Relaxed structures from a DFT study of these cases:
- MoCl5 adsorbed on a full inhibitor layer of trimethoxy(phenyl)silane (bound by SiPh(OMe)3 + H* → SiC8H11O2* + CH4O; 1.8 per nm²) on amorphous Al2O3 with 7.2 OH per nm²
- the reaction O-[C8H11O2Si]* + MoCl5 → O-MoCl4* + [C8H11O2Si]Cl at a full inhibitor layer of trimethoxy(phenyl)silane (bound by SiPh(OMe)3 + H* → SiC8H11O2* + CH4O; 1.8 per nm²) on amorphous Al2O3 with 7.2 OH per nm²
- the reaction O-H* + MoCl5 → O-MoCl4* + HCl at a full inhibitor layer of trimethoxy(phenyl)silane (bound by SiPh(OMe)3 + H* → SiC8H11O2* + CH4O; 1.8 per nm²) on amorphous Al2O3 with 7.2 OH per nm²
- the reaction MoCl5 → MoCl4* + Cl* at a full inhibitor layer of trimethoxy(phenyl)silane (bound by SiPh(OMe)3 + H* → SiC8H11O2* + CH4O; 1.8 per nm²) on amorphous Al2O3 with 7.2 OH per nm²
- MoCl5 adsorbed on a full inhibitor layer of trimethoxy(phenyl)silane (bound by SiPh(OMe)3 + H* → SiC8H11O2* + CH4O; 1.8 per nm²), less one molecule per cell, on amorphous Al2O3 with 7.2 OH per nm²
- the reaction O-H* + MoCl5 → O-MoCl4* + HCl at a full inhibitor layer of trimethoxy(phenyl)silane (bound by SiPh(OMe)3 + H* → SiC8H11O2* + CH4O; 1.8 per nm²), less one molecule per cell, on amorphous Al2O3 with 7.2 OH per nm²
- the reaction O-[C8H11O2Si]* + MoCl5 → O-MoCl4* + [C8H11O2Si]Cl at a full inhibitor layer of trimethoxy(phenyl)silane (bound by SiPh(OMe)3 + H* → SiC8H11O2* + CH4O; 1.8 per nm²), less one molecule per cell, on amorphous Al2O3 with 7.2 OH per nm²

They can include metastable forms and reference structures, such as a clean host or a free molecule. Learned potentials proposed many of the starting structures, and made any amorphous part.

A slab (Al36C8Cl4H23MoO63Si, net moment 1 μB), relaxed in r2SCAN+rVV10 with the first 52 atoms held:
136
Lattice="10.3634 0 0 -0.0736 10.699 0 0 0 30" pbc="T T F"
H 0.559 4.656 6
H 9.607 0.713 6.199
H 5.632 10.403 6.731
O 0.467 5.129 6.829
O 9.748 10.666 6.761
H 9.216 6.821 7.071
O 5.081 10.394 7.52
H 5.85 3.325 7.611
H 1.074 0.032 7.696
O 8.667 6.339 7.703
O 9.895 2.857 7.856
O 7.309 9.059 7.923
O 7.394 1.112 8.008
O 5.21 2.731 8.013
O 2.407 3.369 8.13
Al 9.449 4.684 8.081
Al 1.776 5.05 8.104
O 2.843 6.349 8.106
Al 8.641 10.293 8.097
O 1.708 0.529 8.281
Al 1.059 2.227 8.485
Al 5.694 1.061 8.626
O 7.882 4.029 8.639
O 9.609 8.793 8.656
Al 8.473 2.212 8.85
Al 5.698 9.097 8.78
Al 8.071 7.672 8.858
O 3.776 9.044 9.201
Al 3.864 3.176 9.336
O 0.419 4.942 9.326
O 9.387 0.712 9.424
Al 3.141 7.388 9.432
O 4.031 1.361 9.509
O 6.329 7.542 9.528
Al 2.936 10.63 9.5
O 5.972 10.427 9.972
Al 6.879 4.149 10.114
O 0.801 2.328 10.245
O 5.134 4.168 10.174
Al 10.305 8.272 10.16
O 1.593 7.613 10.329
O 9.011 7.104 10.36
O 7.605 2.534 10.503
O 2.728 4.054 10.619
Al 0.226 0.58 10.739
O 4.096 6.629 10.674
Al 0.954 4.024 10.781
O 1.936 10.629 10.955
O 7.274 5.504 11.122
Al 5.875 6.843 11.183
O 9.971 9.604 11.252
Al 4.009 4.947 11.604
Al 5.877 10.11 11.638
Al 8.888 5.935 11.71
O 10.067 4.557 11.959
Al 8 1.8 12.088
Al 1.991 7.283 12.08
O 9.726 1.309 12.207
O 6.361 8.444 12.193
O 2.463 5.65 12.548
O 4.379 10.547 12.488
O 6.881 0.529 12.582
O 5.239 5.963 12.612
O 0.289 7.448 12.687
Al 2.548 10.394 12.701
O 4.487 3.597 12.805
Al 10.093 9.145 12.9
O 2.751 8.53 13.071
O 7.6 3.068 13.213
O 2.278 1.452 13.296
O 8.626 5.945 13.512
O 0.887 10.237 13.532
Al 0.377 1.219 13.715
Al 3.5 2.545 13.792
Al 6.002 3.341 13.814
Al 9.715 4.389 13.828
Al 7.068 8.514 13.873
Al 5.344 0.23 14.034
O 8.813 8.634 13.952
Al 2.256 5.414 14.283
Al 5.144 6.148 14.316
O 0.168 2.88 14.379
O 5.049 1.908 14.49
Al 9.966 7.076 14.481
O 0.562 5.536 14.555
H 1.628 3.355 14.844
O 2.568 3.728 14.766
O 3.503 6.548 14.837
O 6.489 7.155 14.799
O 6.588 9.981 14.801
O 6.036 4.725 14.929
Al 2.855 8.33 14.943
O 3.806 10.05 14.874
O 9.414 0.819 14.961
Al 7.642 5.659 15.127
O 1.006 8.06 15.232
O 8.637 4.182 15.328
Al 9.109 2.508 15.618
Al 8.001 10.636 15.703
H 3.76 10.302 15.812
O 8.853 6.785 15.927
H 0.866 8.21 16.186
O 7.587 1.612 16.263
H 8.568 7.61 16.376
O 3.17 8.381 16.67
O 8.402 9.407 16.845
H 6.913 1.896 16.891
O 10.018 2.655 17.233
H 2.321 3.226 17.236
H 1.55 0.882 17.299
H 9.154 9.538 17.427
C 2.561 1.125 17.618
C 2.991 2.446 17.573
C 4.272 2.775 17.999
H 4.608 3.805 17.976
C 3.391 0.106 18.111
O 1.105 8.951 18.092
Si 2.763 9.03 18.064
H 4.128 6.537 18.437
C 4.677 0.46 18.544
C 5.112 1.781 18.491
Cl 7.616 4.522 18.473
Cl 0.253 5.558 18.465
Mo 9.675 3.458 18.732
H 6.09 2.044 18.884
H 5.261 10.396 18.95
O 3.436 8.283 19.336
H 9.808 8.593 19.254
C 0.379 9.153 19.313
C 3.725 6.887 19.393
H 0.167 10.216 19.459
H 2.826 6.313 19.63
Cl 8.491 1.823 19.886
H 4.468 6.731 20.174
H 0.946 8.783 20.169
Cl 0.975 3.075 20.254

A slab (Al36C8Cl5H24MoO63Si, net moment 1 μB), relaxed in r2SCAN+rVV10 with the first 52 atoms held:
138
Lattice="10.3634 0 0 -0.0736 10.699 0 0 0 30" pbc="T T F"
H 0.559 4.656 6
H 9.607 0.713 6.199
H 5.632 10.403 6.731
O 0.467 5.129 6.829
O 9.748 10.666 6.761
H 9.216 6.821 7.071
O 5.081 10.394 7.52
H 5.85 3.325 7.611
H 1.074 0.032 7.696
O 8.667 6.339 7.703
O 9.895 2.857 7.856
O 7.309 9.059 7.923
O 7.394 1.112 8.008
O 5.21 2.731 8.013
O 2.407 3.369 8.13
Al 9.449 4.684 8.081
Al 1.776 5.05 8.104
O 2.843 6.349 8.106
Al 8.641 10.293 8.097
O 1.708 0.529 8.281
Al 1.059 2.227 8.485
Al 5.694 1.061 8.626
O 7.882 4.029 8.639
O 9.609 8.793 8.656
Al 8.473 2.212 8.85
Al 5.698 9.097 8.78
Al 8.071 7.672 8.858
O 3.776 9.044 9.201
Al 3.864 3.176 9.336
O 0.419 4.942 9.326
O 9.387 0.712 9.424
Al 3.141 7.388 9.432
O 4.031 1.361 9.509
O 6.329 7.542 9.528
Al 2.936 10.63 9.5
O 5.972 10.427 9.972
Al 6.879 4.149 10.114
O 0.801 2.328 10.245
O 5.134 4.168 10.174
Al 10.305 8.272 10.16
O 1.593 7.613 10.329
O 9.011 7.104 10.36
O 7.605 2.534 10.503
O 2.728 4.054 10.619
Al 0.226 0.58 10.739
O 4.096 6.629 10.674
Al 0.954 4.024 10.781
O 1.936 10.629 10.955
O 7.274 5.504 11.122
Al 5.875 6.843 11.183
O 9.971 9.604 11.252
Al 4.009 4.947 11.604
Al 5.896 10.119 11.644
Al 8.881 5.937 11.719
O 10.042 4.553 11.941
Al 8.037 1.825 12.092
Al 2.001 7.258 12.068
O 9.752 1.306 12.216
O 6.386 8.455 12.208
O 4.398 10.528 12.526
O 6.875 0.579 12.581
O 2.486 5.648 12.569
O 5.236 5.976 12.613
O 0.304 7.44 12.674
Al 2.558 10.412 12.667
O 4.552 3.553 12.756
Al 10.108 9.132 12.894
O 2.761 8.539 13.028
O 7.706 3.131 13.215
O 2.331 1.42 13.344
O 8.607 5.949 13.53
O 0.907 10.216 13.532
Al 0.412 1.199 13.724
Al 3.519 2.593 13.832
Al 6.053 3.338 13.782
Al 9.576 4.375 13.821
Al 7.098 8.486 13.892
Al 5.416 0.234 14.026
O 8.844 8.615 13.955
O 0.264 2.932 14.282
Al 2.259 5.341 14.31
Al 5.168 6.123 14.315
Al 9.963 7.021 14.427
O 5.099 1.896 14.495
O 0.541 5.495 14.527
H 1.159 3.258 14.653
O 2.661 3.745 14.794
O 6.487 7.156 14.849
Al 2.885 8.292 14.833
O 6.67 9.995 14.799
O 9.446 0.906 14.942
O 6.046 4.699 14.91
O 3.517 6.569 14.857
O 3.983 9.82 14.979
O 1.082 8.022 15.214
O 8.651 4.161 15.44
Al 7.593 5.646 15.421
Al 8.073 10.68 15.701
Al 9.212 2.512 15.868
H 4.19 9.984 15.916
O 8.946 6.821 15.953
H 0.89 8.075 16.164
H 8.715 7.701 16.336
O 7.675 1.582 16.393
O 3.103 8.284 16.823
O 8.537 9.421 16.798
H 6.955 1.949 16.935
H 4.341 2.218 16.911
H 4.204 3.984 16.854
H 6.614 7.797 17.018
O 0.052 2.463 17.083
O 6.8 5.756 17.331
C 4.525 3.136 17.458
H 9.223 9.589 17.452
H 0.199 3.2 17.676
O 5.949 3.205 17.709
C 6.668 7.125 17.864
Cl 1.861 0.421 17.964
Cl 4.912 10.31 18.113
Mo 2.837 9.147 18.279
H 3.987 3.112 18.406
Si 6.662 4.477 18.417
H 9.303 5.821 18.379
H 5.758 7.186 18.452
H 7.536 7.362 18.479
Cl 0.697 8.191 18.651
C 9.386 4.921 18.978
C 8.305 4.036 19.086
H 1.051 5.34 19.527
C 0.229 4.639 19.608
C 8.467 2.855 19.824
H 7.642 2.154 19.914
Cl 5.414 5.088 19.928
Cl 3.546 8.25 20.248
C 0.373 3.462 20.335
C 9.678 2.565 20.434
H 1.317 3.242 20.821
H 9.799 1.641 20.985

A slab (Al36Cl4H13MoO61, net moment 1 μB), relaxed in r2SCAN+rVV10 with the first 52 atoms held:
115
Lattice="10.3634 0 0 -0.0736 10.699 0 0 0 30" pbc="T T F"
H 0.559 4.656 6
H 9.607 0.713 6.199
H 5.632 10.403 6.731
O 0.467 5.129 6.829
O 9.748 10.666 6.761
H 9.216 6.821 7.071
O 5.081 10.394 7.52
H 5.85 3.325 7.611
H 1.074 0.032 7.696
O 8.667 6.339 7.703
O 9.895 2.857 7.856
O 7.309 9.059 7.923
O 7.394 1.112 8.008
O 5.21 2.731 8.013
O 2.407 3.369 8.13
Al 9.449 4.684 8.081
Al 1.776 5.05 8.104
O 2.843 6.349 8.106
Al 8.641 10.293 8.097
O 1.708 0.529 8.281
Al 1.059 2.227 8.485
Al 5.694 1.061 8.626
O 7.882 4.029 8.639
O 9.609 8.793 8.656
Al 8.473 2.212 8.85
Al 5.698 9.097 8.78
Al 8.071 7.672 8.858
O 3.776 9.044 9.201
Al 3.864 3.176 9.336
O 0.419 4.942 9.326
O 9.387 0.712 9.424
Al 3.141 7.388 9.432
O 4.031 1.361 9.509
O 6.329 7.542 9.528
Al 2.936 10.63 9.5
O 5.972 10.427 9.972
Al 6.879 4.149 10.114
O 0.801 2.328 10.245
O 5.134 4.168 10.174
Al 10.305 8.272 10.16
O 1.593 7.613 10.329
O 9.011 7.104 10.36
O 7.605 2.534 10.503
O 2.728 4.054 10.619
Al 0.226 0.58 10.739
O 4.096 6.629 10.674
Al 0.954 4.024 10.781
O 1.936 10.629 10.955
O 7.274 5.504 11.122
Al 5.875 6.843 11.183
O 9.971 9.604 11.252
Al 4.009 4.947 11.604
Al 5.883 10.109 11.637
Al 8.886 5.925 11.701
O 10.066 4.558 11.953
Al 8.012 1.817 12.092
Al 2.001 7.267 12.077
O 9.741 1.314 12.228
O 6.383 8.45 12.197
O 4.389 10.533 12.507
O 6.875 0.55 12.573
O 2.494 5.659 12.58
O 5.238 5.976 12.619
O 0.307 7.452 12.689
Al 2.551 10.423 12.675
O 4.518 3.568 12.77
Al 10.105 9.142 12.895
O 2.744 8.554 13.04
O 7.613 3.116 13.169
O 2.329 1.423 13.344
O 8.637 5.942 13.506
O 0.886 10.235 13.548
Al 0.394 1.218 13.747
Al 6.012 3.34 13.789
Al 9.715 4.384 13.825
Al 3.506 2.592 13.851
Al 7.093 8.517 13.881
Al 5.406 0.246 14.009
O 8.844 8.621 13.958
O 0.344 2.94 14.309
Al 2.292 5.362 14.331
Al 5.157 6.148 14.324
O 5.08 1.9 14.495
O 0.577 5.543 14.54
Al 9.989 7.066 14.466
H 1.264 3.26 14.666
O 2.671 3.76 14.813
O 6.51 7.156 14.804
O 6.658 10.007 14.781
O 6.064 4.726 14.915
O 3.52 6.606 14.869
Al 2.88 8.326 14.853
O 9.414 0.967 14.992
O 3.979 9.843 14.95
Al 7.667 5.645 15.096
O 1.068 8.064 15.245
O 8.661 4.146 15.314
Al 8.047 10.673 15.706
Al 9.113 2.55 15.936
O 8.883 6.765 15.928
H 4.189 10.049 15.881
H 0.864 8.204 16.184
H 8.591 7.608 16.343
O 7.569 1.571 16.387
O 3.094 8.357 16.837
O 8.479 9.391 16.774
H 6.902 1.74 17.055
O 10.05 2.806 17.331
Cl 1.953 0.651 17.439
H 9.128 9.5 17.476
H 10.34 2.123 17.932
Cl 4.922 10.527 17.946
Mo 2.836 9.402 18.169
Cl 0.672 8.633 18.67
Cl 3.509 8.715 20.222
